Compound, Space group, System, Method, Remark, Result
aluminium arsenide (AlAs), -, "hydrogen interstitial defect (H_i), net spin 0 μB at charge +1 and 1 μB at charge 0", HISS, one charge is never the lowest (negative U); such values missed their lab check, "Franck–Condon shift dFC in charge state +1, from the geometry of charge state 0 1.97 eV"
indium monophosphide (InP), F-43m, "ordered alloy with N substituting for 1 of 8 P atoms, neutral In8P7N cell of symmetry F-43m, in tension along [111], other stresses relaxed", r2SCAN, -, lateral strain ε_lat parallel to [1-10] at 1% axial extension -0.2 %; lateral strain ε_lat parallel to [1-10] at 2.5% axial extension -0.6 %; lateral strain ε_lat parallel to [1-10] at 5% axial extension -1.0 %; lateral strain ε_lat parallel to [1-10] at 7.5% axial extension -1.5 %; lateral strain ε_lat parallel to [1-10] at 8.8% axial extension -1.6 %; lateral strain ε_lat parallel to [1-10] at 10% axial extension -1.7 %
monoclinic zirconium(IV) oxide, -, "lanthanum on the zirconium site paired with a hydrogen interstitial defect (La_Zr–H_i), charge -1, spin 1/2, about C1 symmetry, nucleus: H with 1 O at 0.98 Å and 2 Zr at 2.37 to 2.49 Å, part of the defect, 2.37 Å from the atom with the most spin", HSE06, this charge is never the stable one, eigenvalue of A(¹H) closest to zero 19.1 MHz; ¹H A-tensor principal component of second-largest magnitude 20.4 MHz; ¹H principal hyperfine coupling constant (largest in magnitude) 27.6 MHz
the gas-phase protolysis Ta(CH3O)2(CH3)Cl2 + CH3OH → Ta(CH3O)3Cl2 + CH4, -, -, transition-state theory with Eckart tunneling on r²SCAN-D4//ωB97X-D3(BJ), the same calculation in ωB97M-V missed its lab check on rates, decadic logarithm of the reaction rate constant in cm³ per molecule per second at 100 °C in the high-pressure limit -14.4; decadic logarithm of the reaction rate constant in cm³ per molecule per second at 200 °C in the high-pressure limit -14.5; decadic logarithm of the reaction rate constant in cm³ per molecule per second at 300 °C in the high-pressure limit -14.6; decadic logarithm of the reaction rate constant in cm³ per molecule per second at 400 °C in the high-pressure limit -14.5
Ni(CO)4 adsorbed on Ni/Si-terminated NiSi(111) precovered with 6.9 CO per nm², -, 1.16 nm² cell, optB88-vdW//rev-vdW-DF2, the same calculation in rev-vdW-DF2 missed its lab check on clean surfaces; the surface itself rearranges; an adsorbed state may be short-lived; it binds differently on the clean surface, "E_ads − E_ads(clean surface), positive if weaker 0.45 eV"
cubic boron monoarsenide, -, "carbon on the arsenic site paired with the boron vacancy (C_As–V_B), charge -1, C3v symmetry, local vibrational mode: the 5th highest of 5, 2-fold degenerate, in a phonon gap", r2SCAN, the ground state's spin is unsure; another spin is lower in r2SCAN, kinetic energy distribution (KED) fraction for the C atom in the defect 0.32; largest single-atom fractional contribution to the mode kinetic energy among the 3 B neighbors 1.63 Å away from the C of the defect 0.18; fraction of the mode's kinetic energy on a B atom 1.63 Å from the defect's C atom (2nd largest fraction among 3 such atoms) 0.17; 3rd highest kinetic energy distribution (KED) fraction among the 3 boron atoms 1.63 Å from the defect's carbon 0.16
N on Si's site near the interface of Si4O5N2 on Si(001), -, 7.3 Å into the Si from interface 1, r2SCAN, one site in one model; shallow levels aren't counted, thermodynamically stable charge state with the Fermi level at the Si valence band maximum 0.00 e; stable charge state at the Si CBM -1 e
a regular Si-O bond near the interface of monoclinic HfO2(001) on amorphous SiO2, -, "0.6 Å into the amorphous SiO2 from interface 1, total charge 0, reaction: Si-O + HCl → Si-Cl + H-O", HSE06 + transition-state theory with a kT/h prefactor, one path at one site in one model; the bonds that change differ from those named; an end point may not be fully relaxed; not checked against measurements, "common logarithm of the forward rate coefficient in s⁻¹, with zero-point correction, at 125 °C -13.7; common logarithm of the forward rate coefficient in s⁻¹, with zero-point correction, at 400 °C -2.6; log10 of the backward rate constant in s⁻¹, including ZPE correction, at 125 °C 4.5; log10 of the backward rate constant in s⁻¹, including ZPE correction, at 400 °C 8.2"